DFT results

Si vacancy near the interface of HfO₂/SiO₂ on Si₀.₇₅Ge₀.₂₅(001) strained in-plane to Si, 3.1 Å beneath interface 1 in Si₀.₇₅Ge₀.₂₅, upper (001) Si₀.₇₅Ge₀.₂₅–SiO₂ interface / r²SCAN (remark: one site in one model; shallow levels aren't counted; the defect moves or rebonds away from this site) / thermodynamically stable charge state for EF at the Si₀.₇₅Ge₀.₂₅ valence band maximum 0.00 e / lowest-energy charge state with the Fermi level at the Si₀.₇₅Ge₀.₂₅ CBM -2 e
P on Si's site near the interface of SiO2 on Si0.75Ge0.25(001) strained to Si, d = 1.1 Å from interface 1 into a-SiO₂, local coordination 4 × O / TASK (remark: one site in one model; shallow levels aren't counted) / thermodynamically stable charge state for EF at the Si₀.₇₅Ge₀.₂₅ valence band maximum 1 e / lowest-energy charge state with the Fermi level at the Si₀.₇₅Ge₀.₂₅ CBM -1 e
Ti on Si's site near the interface of pseudomorphic Si0.75Ge0.25 on Si(001), 2.0 Å into the Si from interface 1, at a site bonded to 4 Si / r²SCAN (remark: one site in one model; shallow levels aren't counted) / thermodynamically stable charge state for EF at the Si₀.₇₅Ge₀.₂₅ valence band maximum 0.00 e / lowest-energy charge state with the Fermi level at the Si₀.₇₅Ge₀.₂₅ CBM -1 e